DFT results

Formula	System	Theory	Remark	Result
TiN(111)/orthorhombic Hf$_{0.5}$Zr$_{0.5}$O$_{2}$/TiN(111) heterostructure with one Zr atom replaced by Al	2.8 Å from the electrode's outermost atomic layer at interface 1, bonded to 6 O, 6.3×10¹³ cm⁻²	HSE06 hybrid DFT	one site in one model; run without spin; a hybrid's energy for a metal is a doubtful reference; not checked against measurements	formation energy at the electrode's Fermi level (against fcc Al and hcp Zr) 0.80 eV
Al on Mo's site in a stack of amorphous Al2O3 between Mo(110) electrodes	in the interfacial atomic layer of the electrode at interface 1, 3 Al and 10 Mo nearest neighbours, areal density 8.9×10¹³ cm⁻²	HSE06 hybrid DFT	one site in one model; a hybrid's energy for a metal is a doubtful reference; not checked against measurements	formation energy at the electrode's Fermi level (against fcc Al and bcc Mo) -0.69 eV
interstitial O in a stack of amorphous HfO2 between TiN(001) electrodes	9.0 Å from the electrode's outer plane at interface 1, in the amorphous HfO2, 8.6×10¹³ per cm²	HSE06 hybrid DFT	one site in one model; includes a wider rearrangement of the stack; a lone defect's would differ; only one void was searched; not checked against measurements	formation energy at the electrode's Fermi level (against O2 molecules) -3.51 eV
O vacancy in Ti$_{3}$AlC(001)/m-HfO$_{2}$(001)/Ti$_{3}$AlC(001)	2.0 Å from the outermost electrode layer at interface 2, site with 1 Al + 2 Hf nearest neighbours, areal density 7.5×10¹³ cm⁻²	r2SCAN meta-GGA	one site in one model; not checked against measurements	formation energy at the electrode's Fermi level (against O2 molecules) 5.88 eV; scavenging energy to move this site's O into the electrode (negative if favourable) (between the electrode's inner atoms) 1.72 eV; scavenging energy to move this site's O into the electrode (negative if favourable) (in a vacancy of C that the electrode already has) 0.26 eV; energy to move this site's O to the nearer interface (negative if favourable) 0.49 eV
V_N in the a-Ta$_{2}$O$_{5}$/TiN(001) stack (two TiN(001) electrodes, O excess of 5.2 nm⁻²)	6-fold Ti-coordinated site in the electrode, 4.3 Å from interface 1, 8.6×10¹³ cm⁻²	LAK	one site in one model; not checked against measurements	formation energy at the electrode's Fermi level (against N2 molecules) 2.97 eV
oxygen vacancy in an O-rich Mo(110)/a-SiO$_{2}$/Mo(110) stack (1.8 additional O per nm²)	3.6 angstrom from the electrode's outer atomic plane at interface no. 1, inside non-crystalline SiO$_{2}$, bonding partners 2 Si, 8.9×10¹³ per square centimetre	HSE06 hybrid DFT	one site in one model; includes a wider rearrangement of the stack; not checked against measurements	formation energy at the electrode's Fermi level (against O2 molecules) 5.88 eV; scavenging energy to move this site's O into the electrode (negative if favourable) (between the electrode's inner atoms) 5.27 eV; energy to move this site's O to the nearer interface (negative if favourable) 1.91 eV
O vacancy in a stack of orthorhombic Hf0.5Zr0.5O2 between W(001) electrodes	interface 1, 6.8 Å between the site and the outermost electrode plane, in o-phase Hf$_{0.5}$Zr$_{0.5}$O$_{2}$, nearest neighbours 2 Hf and 1 Zr, 7.5·10¹³ cm⁻²	LAK	one site in one model; not checked against measurements	formation energy at the electrode's Fermi level (against O2 molecules) 6.44 eV; scavenging energy to move this site's O into the electrode (negative if favourable) (between the electrode's inner atoms) 6.44 eV; energy to move this site's O to the nearer interface (negative if favourable) 1.68 eV
F in place of O in the a-SiO$_{2}$ stack between W(110) electrodes, with an added 1.8 O/nm²	3.0 Å from the outermost electrode layer at interface 1, site with 1 Si + 2 W nearest neighbours, areal density 8.8×10¹³ cm⁻²	r2SCAN meta-GGA	one site in one model; the defect moves or rebonds away from this site; includes a wider rearrangement of the stack; not checked against measurements	formation energy at the electrode's Fermi level (against F2 molecules and O2 molecules) -0.79 eV
interstitial H in a stack of amorphous HfO2 between Pt(111) electrodes	3.0 Å inside the electrode from interface 1, 9.9×10¹³ per cm²	DFT (PBEsol)	one site in one model; not checked against measurements	formation energy at the electrode's Fermi level (against H2 molecules) 0.26 eV
an O vacancy in a stack of amorphous Al2O3 between TiN(001) electrodes with 5.2 more O per nm²	3.8 Å from the electrode's outer plane at interface 2, in the amorphous Al2O3, at a site bonded to 3 Al, 8.6×10¹³ per cm²	HSE06 hybrid DFT	one site in one model; includes a wider rearrangement of the stack; not checked against measurements	formation energy at the electrode's Fermi level (against O2 molecules) 4.61 eV; scavenging energy to move this site's O into the electrode (negative if favourable) (between the electrode's inner atoms) 6.35 eV; scavenging energy to move this site's O into the electrode (negative if favourable) (in a vacancy of N that the electrode already has) 0.15 eV
oxygen vacancy in an O-rich W(110)/a-HfO$_{2}$/W(110) stack (6.2 additional O per nm²)	1.5 Å from the outermost electrode layer at interface 1, site with 1 Hf + 2 W nearest neighbours, areal density 8.8×10¹³ cm⁻²	LAK	one site in one model; not checked against measurements	formation energy at the electrode's Fermi level (against O2 molecules) 4.12 eV; scavenging energy to move this site's O into the electrode (negative if favourable) (between the electrode's inner atoms) 4.60 eV; energy to move this site's O to the nearer interface (negative if favourable) 0.24 eV
extra H atom at an interstitial site in a stack of monoclinic ZrO$_{2}$(010) between TiN(001) electrodes	distance to the outermost electrode plane 1.9 Å, interface 1, sheet density 9.2×10¹³ cm⁻²	r2SCAN meta-GGA	one site in one model; the defect moves or rebonds away from this site; not checked against measurements	formation energy at the electrode's Fermi level (against H2 molecules) -0.25 eV